[PBEsol] NaBiO3 (sodium bismuthate) (space group R-3c): Debye temperature (elastic) = 359.9 K
[PET-OMAD-S (machine-learned potential)] ordered AgBr0.75Cl0.25 (space group Pm-3m): Debye temperature (elastic) = 141.7 K
[PET-MAD-S 1.6 (machine-learned potential)] ordered Rb0.25K0.75Bi2 (space group P-4m2): Debye temperature (elastic) = 121.4 K
[SevenNet-l3i5 (machine-learned potential)] PdCuNiCo (space group Pmm2): Debye temperature (elastic) = 359.4 K
[PBE] Cs4RbCa2As3 (space group I4/mmm): Debye temperature (elastic) = 156.5 K
[PBE] Hf2CO (space group R-3m): Debye temperature (elastic) = 423.6 K
[PET-OMAD-S (machine-learned potential)] Pt3PdSiGe3 (space group I4mm): Debye temperature (elastic) = 259.7 K
[PBEsol] InScY2N4 (space group P4mm): Debye temperature (elastic) = 580.8 K
[PET-OMat-S (machine-learned potential)] CdZnNb2O7 (space group C2): Debye temperature (elastic) = 280.3 K
[PBEsol] SnKCsCl6 (space group F-43m): Debye temperature (elastic) = 154.3 K
[PBEsol] Mg2CdZnTe2O2 (space group Pm): Debye temperature (elastic) = 249.1 K
[GFN1-xTB (tight binding)] ordered Sn0.5Ge0.5 (space group F-43m): Debye temperature (elastic) = 218.9 K
[PBEsol] TiZrHf2N4 (space group C2/m): Debye temperature (elastic) = 595.2 K
[PET-OMat-S (machine-learned potential)] ordered Ta0.5Nb0.5Te4 (space group P422): Debye temperature (elastic) = 137.6 K
[SevenNet-l3i5 (machine-learned potential)] ZrCe3O8 (space group Pm-3m): Debye temperature (elastic) = 472.7 K
[MACE-MPA-0 (machine-learned potential)] Nb3TaLi2Na2O12 (space group R3): Debye temperature (elastic) = 450.4 K
[MACE-MPA-0 (machine-learned potential)] TaZr3Si4 (space group Pm): Debye temperature (elastic) = 500.5 K
[PET-OMat-S (machine-learned potential)] CrMgK2F6 (space group I4/mmm): Debye temperature (elastic) = 440.1 K
[PET-OMAD-S (machine-learned potential)] AlIn4P2As3 (space group Cm): Debye temperature (elastic) = 269.2 K
[PBE] Al6MoTi (space group C2/m): Debye temperature (elastic) = 639.5 K
[PBE] ordered Mg0.2Cd0.8Se (space group R3m): Debye temperature (elastic) = 190.6 K
[PBE] Zn3Cd2Se4Te (space group Imm2): Debye temperature (elastic) = 215.2 K
[GFN1-xTB (tight binding)] Si2GeC (space group P-4m2): Debye temperature (elastic) = 560.8 K
[PET-MAD-S 1.6 (machine-learned potential)] L10 AgPd (space group P4/mmm): Debye temperature (elastic) = 254.5 K